pristine W(110), WCl5 adsorbed on a full inhibitor layer of butanethiol (bound by BuSH → C4H9* + S* + ½ H2; 2.7 per nm²), less one molecule per cell,, 1.48 nm² of surface per supercell; transition-state theory on r2SCAN+rVV10 (remark: not checked against measurements; with estimated vibrations); Arrhenius activation energy of molecular desorption at 400 °C: 4.83 eV; log10 of the pre-exponential factor for molecular desorption in s⁻¹ at 400 °C: 17.6; log10(k_des/s⁻¹) for molecular desorption at 250 °C: -29.0; log10(k_des/s⁻¹) for molecular desorption at 400 °C: -18.6; log10(k_des/s⁻¹) for molecular desorption at 550 °C: -12.0
amorphous Si₃N₄ film surface with NH₂ and NH site densities of 4.3 and 4.3 nm⁻², respectively, MoCl5 adsorbed on a full inhibitor layer of methanesulfonic acid (bound by MeSO3H + NH2* → CH3SO3* + NH3; 3.4 per nm²), less one molecule per cell,, 1.16 nm² of surface per supercell; transition-state theory on optB88-vdW//r2SCAN+rVV10 (remark: not checked against measurements; one patch of a glass that a learned potential made; the slab has a lower form; with estimated vibrations); Arrhenius activation energy of molecular desorption at 400 °C: 1.19 eV; log10(k_des/s⁻¹) for molecular desorption at 250 °C: 7.6; log10(k_des/s⁻¹) for molecular desorption at 400 °C: 10.2; log10(k_des/s⁻¹) for molecular desorption at 550 °C: 11.8
amorphous SiO₂ with 4.1×10¹⁴ OH/cm², (1,3-cyclohexadiene)(p-cymene)ruthenium adsorbed on a full inhibitor layer of bis(dimethylamino)dimethylsilane (bound by SiMe2(NMe2)2 + H* → SiC4H12N* + C2H7N; 2.1 per nm²), 1.45 nm² of surface per supercell; transition-state theory on HSE06-D3(BJ)//r2SCAN+rVV10 (remark: not checked against measurements; one patch of a glass that a learned potential made; the slab has a lower form; with estimated vibrations); Arrhenius activation energy of molecular desorption at 250 °C: 0.74 eV; log10(k_des/s⁻¹) for molecular desorption at 150 °C: 10.1; log10(k_des/s⁻¹) for molecular desorption at 250 °C: 11.8; log10(k_des/s⁻¹) for molecular desorption at 350 °C: 12.9
bare Ru(0001), MoCl5 adsorbed on a full inhibitor layer of bis(dimethylamino)dimethylsilane (bound by SiMe2(NMe2)2 → SiC6H17N2* + ½ H2; 1.9 per nm²), less one molecule per cell,, 1.57 nm² cell; transition-state theory on rev-vdW-DF2//r2SCAN+rVV10 (remark: not checked against measurements; with estimated vibrations); Arrhenius activation energy of molecular desorption at 400 °C: 5.28 eV; log10(k_des/s⁻¹) for molecular desorption at 250 °C: -32.2; log10(k_des/s⁻¹) for molecular desorption at 400 °C: -20.9; log10(k_des/s⁻¹) for molecular desorption at 550 °C: -13.7
amorphous Al₂O₃ with 7.2×10¹⁴ OH/cm², pyrrole adsorbed, 1.11 nm² of surface per supercell; transition-state theory on ωB97M-V//r2SCAN+rVV10 (remark: not checked against measurements; includes a surface proton's move; one patch of a glass that a learned potential made; the slab has a lower form); Arrhenius activation energy of molecular desorption at 250 °C: 0.89 eV; log10(k_des/s⁻¹) for molecular desorption at 150 °C: 6.0; log10(k_des/s⁻¹) for molecular desorption at 250 °C: 8.0; log10(k_des/s⁻¹) for molecular desorption at 350 °C: 9.4; log10(k_des/s⁻¹) for molecular desorption at 450 °C: 10.3
amorphous HfO₂ with 6.7×10¹⁴ OH/cm², (cyclopentadienyl)tris(dimethylamido)hafnium adsorbed, 1.19 nm² of surface per supercell; transition-state theory on rev-vdW-DF2//r2SCAN+rVV10 (remark: not checked against measurements; includes a rearrangement of the surface; one patch of a glass that a learned potential made); Arrhenius activation energy of molecular desorption at 250 °C: 1.32 eV; log10(k_des/s⁻¹) for molecular desorption at 150 °C: 7.8; log10(k_des/s⁻¹) for molecular desorption at 250 °C: 10.8; log10(k_des/s⁻¹) for molecular desorption at 350 °C: 12.9
(0001) surface of wurtzite CoO bearing 5.7 bridging OH groups per square nanometre, representing cobalt native oxide, bis(ethylcyclopentadienyl)ruthenium adsorbed on a full inhibitor layer of acetylacetone (enol) (bound by Hacac + OH* → C5H7O2* + H2O; 2.8 per nm²), less one molecule per cell,, 1.40 nm² of surface per supercell; transition-state theory on r2SCAN+rVV10 (remark: not checked against measurements; with estimated vibrations); Arrhenius activation energy of molecular desorption at 250 °C: 0.77 eV; log10 of the pre-exponential factor for molecular desorption in s⁻¹ at 250 °C: 18.2; log10(k_des/s⁻¹) for molecular desorption at 150 °C: 9.0; log10(k_des/s⁻¹) for molecular desorption at 250 °C: 10.8; log10(k_des/s⁻¹) for molecular desorption at 350 °C: 12.0
hydroxylated monoclinic ZrO2(-111), with 4.5 bridging OH per nm², bis(ethylcyclopentadienyl)ruthenium adsorbed on a full inhibitor layer of 3-hexyne (bound by hexyne + H* → C6H11*; 3.0 per nm²), less one molecule per cell,, 1.33 nm² cell; transition-state theory on r2SCAN+rVV10 (remark: not checked against measurements; the reference layer relaxed to a lower form; with estimated vibrations); Arrhenius activation energy of molecular desorption at 250 °C: 0.68 eV; log10 of the pre-exponential factor for molecular desorption in s⁻¹ at 250 °C: 18.2; log10(k_des/s⁻¹) for molecular desorption at 150 °C: 10.1; log10(k_des/s⁻¹) for molecular desorption at 250 °C: 11.7; log10(k_des/s⁻¹) for molecular desorption at 350 °C: 12.7
clean (100)-oriented TiN surface, bis(ethylcyclopentadienyl)ruthenium adsorbed on a full inhibitor layer of 3-hexyne (bound by hexyne → C6H9* + ½ H2; 2.8 per nm²), less one molecule per cell,, 1.78 nm² of surface per supercell; transition-state theory on rev-vdW-DF2//r2SCAN+rVV10 (remark: not checked against measurements; its electronic state is in doubt; with estimated vibrations); Arrhenius activation energy of molecular desorption at 250 °C: 0.79 eV; log10(k_des/s⁻¹) for molecular desorption at 150 °C: 8.9; log10(k_des/s⁻¹) for molecular desorption at 250 °C: 10.7; log10(k_des/s⁻¹) for molecular desorption at 350 °C: 11.9
amorphous Ta₂O₅ with 4.7×10¹⁴ OH/cm², HfCl4 adsorbed on a full inhibitor layer of trimethoxy(propyl)silane (bound by Si(nPr)(OMe)3 + H* → SiC5H13O2* + CH4O; 1.6 per nm²), 1.27 nm² of surface per supercell; transition-state theory on rev-vdW-DF2//r2SCAN+rVV10 (remark: not checked against measurements; one patch of a glass that a learned potential made; the slab has a lower form; with estimated vibrations); Arrhenius activation energy of molecular desorption at 250 °C: 1.27 eV; log10(k_des/s⁻¹) for molecular desorption at 150 °C: 1.9; log10(k_des/s⁻¹) for molecular desorption at 250 °C: 4.9; log10(k_des/s⁻¹) for molecular desorption at 350 °C: 6.8
a-MoO₃ with 4.1 OH/nm² (Mo native oxide model), MoO2Br2 adsorbed, 1.46 nm² of surface per supercell; transition-state theory on ωB97M-V//r2SCAN+rVV10 (remark: not checked against measurements; one patch of a glass that a learned potential made); Arrhenius activation energy of molecular desorption at 250 °C: 0.60 eV; log10(k_des/s⁻¹) for molecular desorption at 150 °C: 10.6; log10(k_des/s⁻¹) for molecular desorption at 250 °C: 12.0; log10(k_des/s⁻¹) for molecular desorption at 350 °C: 12.9
pristine Mo(110), tetrakis(dimethylamido)hafnium adsorbed on a full inhibitor layer of bis(dimethylamino)dimethylsilane (bound by SiMe2(NMe2)2 → SiC6H17N2* + ½ H2; 2.0 per nm²), less one molecule per cell,, 1.54 nm² of surface per supercell; transition-state theory on r2SCAN+rVV10 (remark: not checked against measurements; the inhibitors move aside, over an unknown barrier; with estimated vibrations); Arrhenius activation energy of molecular desorption at 250 °C: 1.53 eV; log10 of the pre-exponential factor for molecular desorption in s⁻¹ at 250 °C: 23.1; log10(k_des/s⁻¹) for molecular desorption at 150 °C: 4.9; log10(k_des/s⁻¹) for molecular desorption at 250 °C: 8.4; log10(k_des/s⁻¹) for molecular desorption at 350 °C: 10.7